Computed values

| Formula | Space group | Case | Theory | Result |
|---|---|---|---|---|
| quartz (silicon dioxide) | P3$_{2}$21, no. 154 | Cu substitutional on Si, charge 0, spin 3/2, about C2 symmetry, nucleus: O with 2 Si at 1.61 Å, 4.25 Å from the atom with the most spin, mean of 2 alike | HSE | ¹⁷O hyperfine coupling (A$_{xx}$ + A$_{yy}$ + A$_{zz}$)/3 -2.97 MHz; axial component of the ¹⁷O hyperfine tensor, (A∥ − A$_{iso}$)/2 -1.00 MHz; nuclear quadrupole coupling constant of ¹⁷O -5.36 MHz; nuclear quadrupole coupling asymmetry η 0.18; integrated spin magnetization in the atom's Voronoi volume 0.016 electrons; l = 0 projected spin population in the atom's PAW sphere 0.001 electrons |
| monoclinic hafnium dioxide | P2$_{1}$/c, no. 14 | Ti interstitial, charge -1, spin 1/2, about C1 symmetry, nucleus: O with 1 Ti at 2.15 Å and 4 Hf at 2.15 to 2.27 Å, 2.15 Å from the atom with the most spin | DD-PBE0 on HSE06 geometries | ¹⁷O hyperfine coupling (A$_{xx}$ + A$_{yy}$ + A$_{zz}$)/3 -9.52 MHz; axial component of the ¹⁷O hyperfine tensor, (A∥ − A$_{iso}$)/2 -0.58 MHz; nuclear quadrupole coupling constant of ¹⁷O 1.55 MHz; integrated spin magnetization in the atom's Voronoi volume 0.004 electrons |